Q: What does r²SCAN+U+rVV10 shifted to the HSE06 gap give for Cl6 Ni1 Rb1 Rh1 (P312, No. 149)?
A: The refractive index at 589 nm (E ⊥ c) is 1.93 and the index of refraction along c at a wavelength of 589 nm is 1.86.

Q: What does r²SCAN+U shifted to the HSE06 gap give for Fe4 O7 Rb2 (P-31m, No. 162)?
A: The refractive index at 589 nm (E ⊥ c) is 2.20 and the index of refraction along c at a wavelength of 589 nm is 2.13.

Q: What does r²SCAN+U shifted to the HSE06 gap give for Cr1 F1 O4 S1 (C2/c, No. 15)?
A: The refractive index at 589 nm in a direction 59° from the a axis is 1.72, the nb(589 nm) is 1.76 and the RI at 589 nm (30° from the c axis) is 1.78.

Q: What does r²SCAN shifted to the HSE06 gap give for Bi2 O13 P4 (C2/c, No. 15)?
A: The refractive index at 589 nm in a direction 30° from the a axis is 1.74, the RI at 589 nm (13° from the c axis) is 1.78 and the nb(589 nm) is 1.78.

Q: What does r²SCAN shifted to the HSE06 gap give for Au1 Cs1 O8 S2 (P21/c, No. 14)?
A: The nb(589 nm) is 1.73, the refractive index at 589 nm in a direction 20° from the a axis is 1.85 and the RI at 589 nm (41° from the c axis) is 1.95.

Task: estimate the r²SCAN shifted to the HSE06 gap result for Li1 O2 Sm1 (P21/c, No. 14).
Answer: RI at 589 nm (6° from the c axis) 1.97, refractive index at 589 nm nearly parallel to a* 1.98 and nb(589 nm) 1.99

Q: What does r²SCAN shifted to the HSE06 gap give for YCuSnSe3 (Cmcm)?
A: The refractive index along the a axis at 589 nm is 3.99, the nb(589 nm) is 3.75 and the index of refraction along c at a wavelength of 589 nm is 3.60.

Task: estimate the r²SCAN+U shifted to the HSE06 gap result for O22 Pr4 Si4 V5 (P-1, No. 2).
Answer: 589 nm refractive index along an indicatrix axis inclined at 34° to b 1.66, refractive index at 589 nm in a direction 12° from the a axis 1.98 and refractive index at 589 nm for light polarized nearly perpendicular to the ab plane 2.02

Q: What does r²SCAN+rVV10 shifted to the HSE06 gap give for C16H20BrN (P21, No. 4)?
A: The RI at 589 nm (20° from the c axis) is 1.60, the nb(589 nm) is 1.79 and the refractive index at 589 nm in a direction 19° from the a axis is 1.92.

Task: estimate the r²SCAN shifted to the HSE06 gap result for Cs2 F6 I1 Rb1 (P-1, No. 2).
Answer: RI at 589 nm (22° from the c axis) 1.48, refractive index at 589 nm in a direction 39° from the a axis 1.62 and 589 nm refractive index along an indicatrix axis inclined at 47° to b 1.62

Q: What does r²SCAN shifted to the HSE06 gap give for Na4GeS4 (P-421c)?
A: The refractive index at 589 nm (E ⊥ c) is 2.05 and the index of refraction along c at a wavelength of 589 nm is 2.04.

Task: estimate the r²SCAN shifted to the HSE06 gap result for Ce3 Na4 Pu1 S8 (R-3m, No. 166).
Answer: refractive index at 589 nm (E ⊥ c) 2.19 and index of refraction along c at a wavelength of 589 nm 2.02

Q: What does r²SCAN shifted to the HSE06 gap give for C1 K1 N6 O2 (P-1, No. 2)?
A: The 589 nm refractive index along an indicatrix axis inclined at 46° to b is 1.60, the refractive index at 589 nm in a direction 22° from the a axis is 1.78 and the RI at 589 nm (10° from the c axis) is 1.95.

Q: What does r²SCAN shifted to the HSE06 gap give for O24 Ti7 Zr5 (P2, No. 3)?
A: The nb(589 nm) is 2.23, the RI at 589 nm (16° from the c axis) is 2.35 and the refractive index at 589 nm in a direction 19° from the a axis is 2.39.

Q: What does r²SCAN+rVV10 shifted to the HSE06 gap give for C7H5N5O3 (Pnma, No. 62)?
A: The refractive index along the a axis at 589 nm is 2.23, the nb(589 nm) is 1.50 and the index of refraction along c at a wavelength of 589 nm is 3.05.

Task: estimate the r²SCAN+U shifted to the HSE06 gap result for Fe2 O14 P4 Pb1 (P-1, No. 2).
Answer: refractive index at 589 nm in a direction 43° from the a axis 1.83, 589 nm refractive index along an indicatrix axis inclined at 43° to b 1.85 and RI at 589 nm (41° from the c axis) 1.88

Task: estimate the r²SCAN+rVV10 shifted to the HSE06 gap result for C9H13AgBr2N4S (P-1, No. 2).
Answer: RI at 589 nm (35° from the c axis) 1.72, RI (λ = 589 nm, close to the ac-plane normal) 1.81 and refractive index at 589 nm in a direction 15° from the a axis 1.92

Task: estimate the r²SCAN+rVV10 shifted to the HSE06 gap result for Bi3InS6 (Cmc21).
Answer: refractive index along the a axis at 589 nm 4.00, nb(589 nm) 3.90 and index of refraction along c at a wavelength of 589 nm 4.03

Task: estimate the r²SCAN+rVV10 shifted to the HSE06 gap result for Ba1 Bi1 H1 Na2 (P4/mmm, No. 123).
Answer: refractive index at 589 nm (E ⊥ c) 3.59 and index of refraction along c at a wavelength of 589 nm 3.74

Task: estimate the r²SCAN+rVV10 shifted to the HSE06 gap result for As2 Au1 Cs3 K2 (R-3m, No. 166).
Answer: refractive index at 589 nm (E ⊥ c) 2.88 and index of refraction along c at a wavelength of 589 nm 3.63

Task: estimate the r²SCAN shifted to the HSE06 gap result for K2WO2(P2O7) (C2/c).
Answer: RI at 589 nm (20° from the c axis) 1.67, nb(589 nm) 1.69 and refractive index at 589 nm in a direction 11° from the a axis 1.70

Task: estimate the r²SCAN shifted to the HSE06 gap result for ordered CaZr0.25Ti0.75SiO5 (P-1, No. 2).
Answer: 589 nm refractive index along an indicatrix axis inclined at 48° to b 1.88, refractive index at 589 nm in a direction 27° from the a axis 1.90 and RI at 589 nm (25° from the c axis) 2.04

Q: What does r²SCAN+rVV10 shifted to the HSE06 gap give for C16H12O5Zn (P2/c, No. 13)?
A: The refractive index at 589 nm for light polarized nearly perpendicular to the ab plane is 1.62, the nb(589 nm) is 2.15 and the refractive index at 589 nm in a direction 5° from the a axis is 2.62.

Task: estimate the r²SCAN shifted to the HSE06 gap result for Pm2(CN2)S2 (C2/m).
Answer: nb(589 nm) 2.23, RI at 589 nm (21° from the c axis) 2.29 and refractive index at 589 nm in a direction 13° from the a axis 2.63